Simulation summary

- Pca2₁ HfO2 with 3.12% Mg on cation sites, compensated by vacancies on 1.56% of O sites, (111) film, εxx = εyy = +1%, single SQS cell (Hf31MgO63): r2SCAN+rVV10 CN_eff(Mg) 5.5, d_mean(Mg), bond length 2.115 Å, CN_eff(Hf) 6.7, d_mean(Hf), bond length 2.134 Å, CN_eff(O) 3.4, d_mean(O), bond length 2.133 Å
- antipolar orthorhombic (Pbca) Hf0.5Zr0.5O2 with Mg on 3.12% of the cation sites and compensating vacancies on 1.56% of the O sites, clamped to the polar phase's (111) plane at 0% biaxial strain, in its own lowest orientation, one quasi-random Zr16Hf15MgO63 cell: r2SCAN+rVV10 CN_eff(Mg) 5.9, d_mean(Mg), bond length 2.133 Å, CN_eff(Hf) 6.7, d_mean(Hf), bond length 2.130 Å, CN_eff(Zr) 6.8, d_mean(Zr), bond length 2.151 Å
- MgO in the rock-salt structure with Be occupying 4 of the 16 Mg sites in the cell, one quasi-random arrangement, film strained -2% biaxially in the (001) plane, P1 structure: r2SCAN+rVV10 (remark: not checked against measurements) CN_eff(Mg) 5.7, maximum displacement d_max of Mg from its ideal site 0.23 Å, maximum displacement d_max of O from its ideal site 0.29 Å
- tetragonal (P42/nmc) HfO2 with Mg on 6.25% of the cation sites and compensating vacancies on 3.12% of the O sites, stress-free, one quasi-random Hf30Mg2O62 cell: r2SCAN+rVV10 (remark: the tetragonal cell is distorted, and is tetragonal only on average) CN_eff(Mg) 5.0, d_mean(Mg), bond length 2.050 Å, CN_eff(Hf) 6.7, d_mean(Hf), bond length 2.132 Å, CN_eff(O) 3.4, d_mean(O), bond length 2.129 Å
- perovskite SrHfO3 supercell of 8 formula units with 1 Hf replaced by Mg and another 2 by Nb, lowest in energy of the arrangements tried, relaxed to σij = 0, P-1 space group: r2SCAN+rVV10 (remark: not checked against measurements) CN_eff(Mg) 5.9, maximum displacement d_max of Mg from its ideal site 0.00 Å, average bond length at the Nb sites 1.988 Å, length of the shortest bond to any niobium atom 1.949 Å, CN_eff(Nb) 6, maximum displacement d_max of Nb from its ideal site 0.00 Å
- P42/nmc tetragonal Hf0.5Zr0.5O2, Mg on 6.25% of cation sites, compensating O vacancies on 3.12% of O sites, lattice-matched to the polar phase's (111) plane under 0% biaxial strain, own minimum-energy orientation, cation disorder from a single Hf15Zr15Mg2O62 SQS: r2SCAN+rVV10 (remark: the tetragonal cell is distorted, and is tetragonal only on average) CN_eff(Mg) 5.1, d_mean(Mg), bond length 2.051 Å, CN_eff(Hf) 6.5, d_mean(Hf), bond length 2.127 Å, CN_eff(Zr) 7.0, d_mean(Zr), bond length 2.161 Å
- monoclinic P21/c ZrO2 with 3.12% cation-site Mg doping and 1.56% of O sites vacant for charge compensation, lattice-matched to the polar phase's (001) plane under -3% biaxial strain, own minimum-energy orientation, cation disorder from a single Zr31MgO63 SQS: r2SCAN+rVV10 CN_eff(Mg) 5.7, d_mean(Mg), bond length 2.082 Å, CN_eff(Zr) 6.5, d_mean(Zr), bond length 2.111 Å, CN_eff(O) 3.4, d_mean(O), bond length 2.110 Å
- tetragonal (P42/nmc) HfO2 with Mg on 3.12% of the cation sites and compensating vacancies on 1.56% of the O sites, stress-free, one quasi-random Hf31MgO63 cell: r2SCAN+rVV10 (remark: the tetragonal cell is distorted, and is tetragonal only on average) CN_eff(Mg) 4.8, d_mean(Mg), bond length 2.075 Å, CN_eff(Hf) 6.6, d_mean(Hf), bond length 2.132 Å, CN_eff(O) 3.3, d_mean(O), bond length 2.132 Å
- Mg and Ti co-doped wurtzite Al0.67Sc0.33N (4.17% and 4.17% of cation sites, respectively), stress-free, Al28Sc16Ti2Mg2N48 SQS supercell, one configuration: r2SCAN+rVV10 CN_eff(Mg) 4.0, d_mean(Mg), bond length 2.059 Å, CN_eff(N) 3.8, d_mean(N), bond length 1.954 Å